Simulation summary

According to rSCAN, Sr4RhAu (P4/mmm, No. 123) (m/n superlattice, m = 1, n = 1) (remark: doubtful: it includes the strain energy of another functional's geometry) has an energy of formation of -0.4 eV/atom.
At the DFT-HSE06 level, BaSrMg2O8 (C2, No. 5) (m/n superlattice, m = 1, n = 1) shows a volume of 13 Å³/atom.